Computed values

[r²SCAN] TiCoAgAl in P4mm: ΔHf = -0.22 eV/atom
[r2SCAN+D3(BJ)] W3MoS2Se4Te2 in P3m1, Br substituting for Se (site 3 of 4), 1 in 12: substitutional energy = 1.42 eV
[r²SCAN] Au₈Al₃ in No. 167, Pb dopant on an Al site (Pb(Al)) (site 3 of 3), 1 in every 12 substituted: substitutional energy = 1.72 eV
[PET-OMat-S (machine-learned potential)] Ca₂Fe₂P₂CN in No. 74: ΔHf = -0.65 eV/atom
[r²SCAN] SrMg₂O₃(100) slab in No. 71, 5.0 Å thin film: E_vac − E_VBM = 4.23 eV
[r2SCAN+SOC] Ta₂Mo₃(110) slab in No. 123, 4.5 Å thin film (remark: doubtful: it includes the strain energy of another functional's geometry): surface energy γ = 2.99 J/m2
[EV93] CaVAs₂O₈ in No. 12: me* = 2.81 m_0
[HSE06+D3(BJ)] SbSeO in C2, sheet, 2 layers: calculated lowest direct band-gap energy E_dir = 2.299 eV
[r²SCAN] Ti₂NiAu in No. 99: ΔHf = -0.38 eV/atom
[r²SCAN] Ga₄SeS₃Te₂ in No. 8 (remark: doubtful): me* = 0.41 m_0
[GGA-PBEsol] RuCo₅Al₆ in No. 65 (remark: without LO-TO splitting): highest Γ-point phonon frequency = 423 1/cm
[HSE06+D3(BJ)] In4Te2SeS in R3m, I substituting for Te (site 2 of 2), 1 in 8 (remark: doubtful: it includes the strain energy of another functional's geometry): substitutional energy = 0.64 eV
[HSE] Mg₃Y₂Co₂(100) slab in No. 65, 3.7 Å thin film (remark: doubtful: it includes the strain energy of another functional's geometry): surface energy γ = 0.76 J/m2
[HSE06+D3] TeP₂O₆F₂ in No. 147, 2D slab, layer count 2: E_vac − E_VBM = 8.20 eV
[r²SCAN] Sr6ZnIn in C2/m, neutral H interstitial, 32-atom cell, from the pure elements: energy of formation = -0.78 eV
[PBEsol+DMFT] Pd6SnBi2 in Cm, Al substituting for Sn, 1 in 4: largest paramagnetic-state d-shell local moment at long times = 0.018 μB, instantaneous d-shell moment (maximum over sites) = 0.699 μB
[r2SCAN+rVV10] lithium niobite (LiNbO₂), Mn dopant on a Li site (Mn(Li)), dopant: Mn, 12.5%: calculated maximum gap around the Fermi energy = 1.679 eV, calculated energy gap between occupied and unoccupied states = 0.000 eV
[r²SCAN] Ti6C2O in P42/mnm, (001) surface, 18.3 Å film: surface energy γ = 3.28 J/m2
[PET-OMat-S (machine-learned potential)] YIn₆GaN₈ in No. 111, Pb dopant on an In site (Pb(In)) (site 3 of 3), 1 in every 12 substituted: substitutional energy = 1.50 eV
[LDA] SbSe₂, Bi dopant on a Se site (Bi(Se)) (3-fold site) in a sheet, 1 in every 48 substituted: total spin moment per cell = 1 μB, largest on-site spin moment = 0.220 μB
[GGA-PBEsol] In3AlAs4 in Amm2, neutral In-on-Al antisite, 32-atom cell: calculated energy gap between occupied and unoccupied states = 0.039 eV
[AM05] MoFe4Pt in F-43m, Mn substituting for Mo, 1 in 4 (remark: doubtful): N(E) within ~0.4 eV of EF = 1.008 states/eV per atom, spin polarisation of the electronic states near the Fermi level = -8.20 %, total spin moment per cell = 33.56 μB, largest on-site spin moment = 3.545 μB
[HSE06+D3(BJ)] TiMoSe₄ in No. 8, 2D slab, layer count 3: calculated energy gap = 0.00 eV
[BEEF-vdW] MgYPt₂P₂ in No. 194, Lu dopant on an Y site (Lu(Y)), 1 in every 6 substituted: N(E) within ~0.4 eV of EF = 0.358 states/eV per atom